{"compound": "triclinic Zn2P4O12·8H2O", "space_group": "P-1, no. 2", "method": "r2SCAN", "electrons per atom (filled shells, Zn 3d)": 10, "band centre from the valence band top (filled shells, Zn 3d) [eV]": -2.97, "electrons per atom (filled shells, H 1s)": 0.4, "band centre from the valence band top (filled shells, H 1s) [eV]": -6.48, "electrons per atom (filled shells, P 3p)": 1.1, "band centre from the valence band top (filled shells, P 3p) [eV]": -5.72}
{"compound": "tetragonal LaPuCd2Sb2O2", "space_group": "P4mm, no. 99", "method": "r2SCAN", "electrons per atom (filled shells, Pu 5f)": 5.2, "band centre from the valence band top (filled shells, Pu 5f) [eV]": -1.20, "electrons per atom (filled shells, Cd 4d)": 10, "band centre from the valence band top (filled shells, Cd 4d) [eV]": -9.51, "electrons per atom (filled shells, Sb 5s)": 1.7, "band centre from the valence band top (filled shells, Sb 5s) [eV]": -9.39}
{"compound": "tetragonal InGa5Sn", "space_group": "P4/mmm, no. 123", "method": "r2SCAN", "electrons per atom (filled shells, Ga 4p)": 1.8, "band centre from the Fermi level (filled shells, Ga 4p) [eV]": -3.95, "electrons per atom (filled shells, Sn 5s)": 1.4, "band centre from the Fermi level (filled shells, Sn 5s) [eV]": -6.64, "electrons per atom (filled shells, Sn 5p)": 2.3, "band centre from the Fermi level (filled shells, Sn 5p) [eV]": -3.35}
{"compound": "triclinic C8H21Cl2NOPdS2", "space_group": "P-1, no. 2", "method": "r²SCAN+rVV10", "electrons per atom (filled shells, Cl 3p)": 5.6, "band centre from the valence band top (filled shells, Cl 3p) [eV]": -1.04}
{"compound": "triclinic C9H10ClCuNO3P", "space_group": "P-1, no. 2", "method": "r²SCAN+rVV10", "electrons per atom (filled shells, N 2p)": 3.7, "band centre from the valence band top (filled shells, N 2p) [eV]": -5.04, "electrons per atom (filled shells, H 1s)": 0.6, "band centre from the valence band top (filled shells, H 1s) [eV]": -6.15, "electrons per atom (filled shells, Cu 3d)": 9.7, "band centre from the valence band top (filled shells, Cu 3d) [eV]": -1.05}
{"compound": "tetragonal YNi3Ga4", "space_group": "P4/mmm, no. 123", "method": "r2SCAN", "electrons per atom (filled shells, Ga 4p)": 2.2, "band centre from the Fermi level (filled shells, Ga 4p) [eV]": -3.65}
{"compound": "tetragonal LaRh2PdB", "space_group": "P4/mmm, no. 123", "method": "r2SCAN", "electrons per atom (filled shells, La 5d)": 2.0, "band centre from the Fermi level (filled shells, La 5d) [eV]": -3.45, "electrons per atom (filled shells, La 4f)": 0.2, "band centre from the Fermi level (filled shells, La 4f) [eV]": -2.81, "electrons per atom (filled shells, Rh 4d)": 8.3, "band centre from the Fermi level (filled shells, Rh 4d) [eV]": -2.91}
{"compound": "La3Ir2Sn4", "space_group": "C2/m", "method": "r2SCAN", "electrons per atom (filled shells, La 5d)": 2.2, "band centre from the Fermi level (filled shells, La 5d) [eV]": -2.19, "electrons per atom (filled shells, La 4f)": 0.2, "band centre from the Fermi level (filled shells, La 4f) [eV]": -1.60, "electrons per atom (filled shells, Ir 5d)": 8.1, "band centre from the Fermi level (filled shells, Ir 5d) [eV]": -2.54}
{"compound": "hexagonal LaZrGe3", "space_group": "P63/mmc, no. 194", "method": "r2SCAN", "electrons per atom (filled shells, Ge 4s)": 1.3, "band centre from the Fermi level (filled shells, Ge 4s) [eV]": -8.72, "electrons per atom (filled shells, Ge 4p)": 2.8, "band centre from the Fermi level (filled shells, Ge 4p) [eV]": -2.87}
{"compound": "tetragonal Ca2MnTiO6", "space_group": "I4/m, no. 87", "method": "r²SCAN+U", "electrons per atom (filled shells, Mn 3d)": 4.8, "band centre from the valence band top (filled shells, Mn 3d) [eV]": -3.91, "electrons per atom (filled shells, Ti 3d)": 2.0, "band centre from the valence band top (filled shells, Ti 3d) [eV]": -3.36, "electrons per atom (filled shells, O 2p)": 5.1, "band centre from the valence band top (filled shells, O 2p) [eV]": -2.32}
{"compound": "V2Co21B6", "space_group": "Fm-3m", "method": "r2SCAN", "electrons per atom (filled shells, V 3d)": 3.9, "band centre from the Fermi level (filled shells, V 3d) [eV]": -2.59, "electrons per atom (filled shells, Co 3d)": 7.8, "band centre from the Fermi level (filled shells, Co 3d) [eV]": -2.65, "electrons per atom (filled shells, B 2p)": 2.9, "band centre from the Fermi level (filled shells, B 2p) [eV]": -4.76}
{"compound": "tetragonal LaAgAl3", "space_group": "I4mm, no. 107", "method": "r2SCAN", "electrons per atom (filled shells, Al 3p)": 2.2, "band centre from the Fermi level (filled shells, Al 3p) [eV]": -2.89}
{"compound": "triclinic nickel(II) titanate", "space_group": "P1, no. 1", "method": "r²SCAN+U", "electrons per atom (filled shells, Ni 3d)": 8.2, "band centre from the valence band top (filled shells, Ni 3d) [eV]": -2.81, "electrons per atom (filled shells, Ti 3d)": 1.9, "band centre from the valence band top (filled shells, Ti 3d) [eV]": -3.79, "electrons per atom (filled shells, O 2p)": 5.0, "band centre from the valence band top (filled shells, O 2p) [eV]": -3.21}
{"compound": "monoclinic Sr2Mn2SnO8", "space_group": "C2/m, no. 12", "method": "r²SCAN+U", "electrons per atom (filled shells, O 2p)": 5.0, "band centre from the valence band top (filled shells, O 2p) [eV]": -2.31}
{"compound": "Sc4Rh7P6", "space_group": "Im-3m", "method": "r2SCAN", "electrons per atom (filled shells, Sc 3d)": 1.9, "band centre from the Fermi level (filled shells, Sc 3d) [eV]": -3.40, "electrons per atom (filled shells, Rh 4d)": 8.2, "band centre from the Fermi level (filled shells, Rh 4d) [eV]": -3.70, "electrons per atom (filled shells, P 3p)": 3.6, "band centre from the Fermi level (filled shells, P 3p) [eV]": -5.10}
{"compound": "orthorhombic La4Bi2S9", "space_group": "Pnma, no. 62", "method": "r²SCAN+rVV10", "electrons per atom (filled shells, La 5d)": 1.7, "electrons per atom (filled shells, La 4f)": 0.2, "band centre from the valence band top (filled shells, La 4f) [eV]": -1.54, "electrons per atom (filled shells, Bi 6s)": 2.0, "band centre from the valence band top (filled shells, Bi 6s) [eV]": -9.96, "electrons per atom (filled shells, Bi 6p)": 2.1}
{"compound": "trigonal HgFePuO6", "space_group": "P-31c, no. 163", "method": "r²SCAN+U", "electrons per atom (filled shells, Pu 5f)": 4.7, "band centre from the valence band top (filled shells, Pu 5f) [eV]": -2.18, "electrons per atom (filled shells, O 2p)": 4.7, "band centre from the valence band top (filled shells, O 2p) [eV]": -2.68}
{"compound": "monoclinic Pd2InF8", "space_group": "C2/m, no. 12", "method": "r²SCAN+rVV10", "electrons per atom (filled shells, F 2p)": 5.5, "band centre from the Fermi level (filled shells, F 2p) [eV]": -4.78}
{"compound": "PtCu6Au5", "space_group": "Immm", "method": "r2SCAN", "electrons per atom (filled shells, Pt 5d)": 9.3, "band centre from the Fermi level (filled shells, Pt 5d) [eV]": -3.03, "electrons per atom (filled shells, Cu 3d)": 9.8, "band centre from the Fermi level (filled shells, Cu 3d) [eV]": -2.47, "electrons per atom (filled shells, Au 5d)": 9.7, "band centre from the Fermi level (filled shells, Au 5d) [eV]": -4.94}
{"compound": "rhombohedral KH3Cl4", "space_group": "R-3c, no. 167", "method": "r2SCAN", "electrons per atom (filled shells, K 3p)": 6.0, "band centre from the valence band top (filled shells, K 3p) [eV]": -11.09, "electrons per atom (filled shells, H 1s)": 0.5, "band centre from the valence band top (filled shells, H 1s) [eV]": -4.53, "electrons per atom (filled shells, Cl 3p)": 5.5, "band centre from the valence band top (filled shells, Cl 3p) [eV]": -1.12}
{"compound": "orthorhombic NiPd5Au2", "space_group": "Pbam, no. 55", "method": "r2SCAN", "electrons per atom (filled shells, Ni 3d)": 8.6, "band centre from the Fermi level (filled shells, Ni 3d) [eV]": -2.36, "electrons per atom (filled shells, Pd 4d)": 9.4, "band centre from the Fermi level (filled shells, Pd 4d) [eV]": -2.33, "electrons per atom (filled shells, Au 5d)": 9.7, "band centre from the Fermi level (filled shells, Au 5d) [eV]": -4.17}
{"compound": "monoclinic Rh6Ir2Cu", "space_group": "C2/m, no. 12", "method": "r2SCAN", "electrons per atom (filled shells, Rh 4d)": 8.2, "band centre from the Fermi level (filled shells, Rh 4d) [eV]": -3.17, "electrons per atom (filled shells, Ir 5d)": 7.8, "band centre from the Fermi level (filled shells, Ir 5d) [eV]": -3.61, "electrons per atom (filled shells, Cu 3d)": 9.7, "band centre from the Fermi level (filled shells, Cu 3d) [eV]": -2.89}
{"compound": "tetragonal ScCo4Ge2", "space_group": "P42/mnm, no. 136", "method": "r2SCAN", "electrons per atom (filled shells, Ge 4p)": 3.3, "band centre from the Fermi level (filled shells, Ge 4p) [eV]": -3.91}
{"compound": "monoclinic VCr3As4", "space_group": "P2/m, no. 10", "method": "r2SCAN", "electrons per atom (filled shells, As 4p)": 3.8, "band centre from the Fermi level (filled shells, As 4p) [eV]": -3.50}